Calculated properties

With PET-OMat-S (machine-learned potential), we obtain for a neutral Sc vacancy (site 2 of 2) in YSc6InN8 (space group Cmmm) (32-atom cell, from the pure elements) an E_f of 9.12 eV.
With GGA-PBE, we obtain for Ga₅N₃As₂ (space group Cm) a volume of 16.1 Å^3/atom.
With HSE06@PBE, we obtain for PbSnO2 (space group P4mm) a computed bandgap energy of 1.23 eV.
Measurements on Ti (P63/mmc) find a mean surface energy of 1.7 J/m². With MEAM (force field), we obtain for the (001) surface of Ti (space group Fm-3m) (4.1 Å film) a surface energy γ of 2.38 J m-2.